{"formula": "6R-TaSe₂", "case": "substitutional Sr on the Ta site (site 1 of 2), 1 out of 8", "xc": "r²SCAN+D3(BJ)", "lattice constant a [Å]": 3.574, "lattice constant c [Å]": 37.66, "mean distance from the doped site to its 6 nearest neighbours [Å]": 2.802, "change in volume per atom [%]": 5.795}